Simulation summary

Task: estimate the TASK result for an O vacancy close to the o-HfO2(100)/a-SiO2 heterointerface (site in the amorphous SiO2 film, 4.4 Å off interface 1, CN = 2 (Si)) (remark: one site in one model; a metastable level in HSE06; not converged with the cell's size; the same calculation in HSE06 missed its lab check).
Answer: position of the +2/+1 level above the valence-band top of orthorhombic HfO2 3.77 eV